ZnLu2S4, free-standing 2D crystal; DFT-PBE (remark: doubtful: the smearing may have much effect on the result); ionization potential (IP): 6.30 eV
GeSb2Te4 (GST124), free-standing 2D crystal, in-plane uniaxial ε = +1%, ⊥ shortest lattice translation; HSE06@PBE (remark: doubtful); ionization potential (IP): 4.70 eV
WS2 (tungsten disulfide), free-standing 2D crystal, biaxially strained in plane by +2%; DFT-PBEsol; ionization potential (IP): 5.70 eV
PbO (lead(II) oxide), free-standing 2D crystal, uniaxial strain of +2% parallel to the shortest primitive vector, no Poisson relaxation; DFT-PBEsol; ionization potential (IP): 4.88 eV
GeBi2S2Te2, sheet; DFT-PBE (remark: doubtful); ionization potential (IP): 5.64 eV
CdF2 (cadmium fluoride), free-standing 2D crystal, uniaxial strain of +3.2% parallel to the shortest primitive vector, no Poisson relaxation; DFT-PBE; ionization potential (IP): 8.66 eV
MoS2 (molybdenum disulfide), free-standing 2D crystal; HSE06@PBE; ionization potential (IP): 6.06 eV
ordered InSe0.5S0.5, free-standing 2D crystal, biaxially strained in plane by +1.2%; DFT-PBEsol (remark: doubtful); ionization potential (IP): 6.23 eV